Simulation summary

With DFT (r2SCAN), we obtain for SrPdZn2 (space group No. 166) a width of hyperbolic range of 0.00 eV and a mean interband ε2 from 800 to 2500 nm of 25.
With DFT (r2SCAN), we obtain for HgGeTeO6 (space group No. 149) a calculated least direct gap with spin-orbit coupling of 2.00 eV.
With DFT (r2SCAN), we obtain for Mg8Sb (space group I4/mmm) a reflectance (450 nm) of 78 %, a reflectance (550 nm) of 81 %, a reflectance (633 nm) of 83 % and a reflectance (650 nm) of 84 %.
With hybrid DFT (HSE06), we obtain for CsTlSiTe2S (space group No. 12) a calculated band gap of 2.35 eV.
Calculations on BaCa2LaRu (space group No. 123) with DFT (r2SCAN) yield a plasma frequency of 2.50 eV, a rms Fermi velocity of 3.71 ×10⁵ m/s, a resistivity times mean free path of 30.7 ×10⁻¹⁶ Ω m², a lowest plasma frequency of 2.17 eV, a highest plasma frequency of 3.06 eV and a resistivity times mean free path along best axis of 22.4 ×10⁻¹⁶ Ω m².
Calculations on La2CuAg3Sn4 (space group No. 115) with DFT (r2SCAN) yield a states at the Fermi level per eV per atom of its element (La 5d) of 0.58, a states at the Fermi level per eV per atom of its element (La 4f) of 0.11, a states at the Fermi level per eV per atom of its element (Cu 3d) of 0.11, a states at the Fermi level per eV per atom of its element (Ag 4d) of 0.071, a states at the Fermi level per eV per atom of its element (Sn 5s) of 0.051 and a states at the Fermi level per eV per atom of its element (Sn 5p) of 0.39.
With DFT (r2SCAN), we obtain for MgPtSi (space group No. 62) a mean Bader basin volume (Mg) of 5.7 Å³, a mean Bader basin volume (Pt) of 27.5 Å³ and a mean Bader basin volume (Si) of 14.8 Å³.
With DFT (r2SCAN), we obtain for Ba6PdPtIn (space group P312) (remark: metallic, and in good metals electrons carry most of the heat) a bulk over shear modulus of 2.40, a longitudinal sound speed of 2.43 km/s, a transverse sound speed of 1.26 km/s, a mean sound speed of 1.41 km/s, a Debye temperature of 115 K and a minimum lattice thermal conductivity of 0.21 W/(m K).
With DFT (r2SCAN), we obtain for ThAgAsO (space group P4/nmm) a hole mass (in the ab plane) of 0.18 m_e and a hole mass (along c) of 0.57 m_e.
Calculations on ZrSnSe4 (space group Pmn21) with r2SCAN+rVV10 yield an absorption of a small sphere in water (400 to 700 nm) of 10 μm²/μm³ and an absorption of a small sphere in water (700 to 1350 nm) of 2.8 μm²/μm³.
Calculations on Mn2PdTe4 (space group Fd-3m) with r2SCAN+rVV10 yield a sizes of spin moments (with spin-orbit coupling, Mn) of 3.78 μB, a sizes of spin moments (with spin-orbit coupling, Pd) of 0.31 μB, a sizes of spin moments (with spin-orbit coupling, Te) of 0.15 μB and a net spin moment (with spin-orbit coupling) of 6.45 μB per formula unit.
With r2SCAN+rVV10, we obtain for RbTlZrBr6 (space group P-31c) an electrons per atom (filled shells, Rb 4p) of 6.0, a band centre from the valence band top (filled shells, Rb 4p) of -9.36 eV, an electrons per atom (filled shells, Tl 6s) of 2.0, a band centre from the valence band top (filled shells, Tl 6s) of -3.04 eV, an electrons per atom (filled shells, Tl 6p) of 0.8 and an electrons per atom (filled shells, Zr 4d) of 2.5.
Calculations on SrRh12Si6 (space group R-3m) with DFT (r2SCAN) yield a volume of 15.2 Å³/atom.
Calculations on Mg16Al12Ge (space group No. 8) with DFT (r2SCAN) yield a volume of 19.6 Å³/atom.
Calculations on CaAg(SO4)2 (space group No. 2) with DFT (r2SCAN) yield a bulk modulus of 32 GPa.
Calculations on SrMgGaGe2 (space group No. 119) with DFT (r2SCAN) yield an interband ε2 (3 eV) of 18 and an interband ε2 (5 eV) of 6.2.
With DFT (r2SCAN), we obtain for CaLa2Zn6 (space group No. 191) (remark: metallic, and in good metals electrons carry most of the heat) a bulk over shear modulus of 2.22, a longitudinal sound speed of 3.83 km/s, a transverse sound speed of 2.03 km/s, a mean sound speed of 2.27 km/s, a Debye temperature of 240 K and a minimum lattice thermal conductivity of 0.55 W/(m K).
Calculations on AgPF6 (space group No. 166) with r2SCAN+rVV10 yield a field gradient Vzz (Ag) of -0.64 ×10²¹ V/m², a field gradient's asymmetry (Ag) of 0.00, a field gradient Vzz (P) of -0.082 ×10²¹ V/m², a field gradient's asymmetry (P) of 0.01, a field gradient Vzz (F) of 19.2 ×10²¹ V/m² and a field gradient's asymmetry (F) of 0.18.
With DFT (r2SCAN), we obtain for BaBe2N2 (space group No. 140) an elastic constant (C11) of 234 GPa, an elastic constant (C12) of 137 GPa, an elastic constant (C13) of 31.7 GPa, an elastic constant (C33) of 146 GPa, an elastic constant (C44) of 39.7 GPa and an elastic constant (C66) of 144 GPa.
With r2SCAN+U+rVV10, we obtain for BaCrSn2F8 (space group No. 2) an electrons per atom (filled shells, Ba 5p) of 5.9, a band centre from the valence band top (filled shells, Ba 5p) of -11.73 eV, an electrons per atom (filled shells, Cr 3d) of 4.3, a band centre from the valence band top (filled shells, Cr 3d) of -1.19 eV, an electrons per atom (filled shells, Sn 5s) of 1.7 and a band centre from the valence band top (filled shells, Sn 5s) of -4.39 eV.
Calculations on CeIrIn5 (space group No. 123) with DFT (r2SCAN) (remark: metallic, and in good metals electrons carry most of the heat) yield a bulk over shear modulus of 1.71, a longitudinal sound speed of 3.92 km/s, a transverse sound speed of 2.25 km/s, a mean sound speed of 2.50 km/s, a Debye temperature of 259 K and a minimum lattice thermal conductivity of 0.57 W/(m K).
With r2SCAN+rVV10, we obtain for Rb4Te2S5 (space group No. 8) a hole mass (along b) of 6.9 m_e and a hole mass (at 3° from the normal to the bc plane) of 17 m_e.
Calculations on Ba2LaZn6 (space group No. 191) with DFT (r2SCAN) yield a quadrupole coupling size (La) of 53.3 MHz, a highest NQR line (La) of 11.4 MHz, a field gradient Vzz (Zn) of 8.08 ×10²¹ V/m², a field gradient's asymmetry (Zn) of 0.18, a quadrupole coupling size (Zn) of 23.8 MHz and a highest NQR line (Zn) of 7.11 MHz.
Calculations on LaRu2GeN (space group Cmcm) with DFT (r2SCAN) yield a mean Bader charge (La) of 1.65 e, a mean Bader charge (Ru) of -0.12 e, a mean Bader charge (Ge) of -0.13 e and a mean Bader charge (N) of -1.28 e.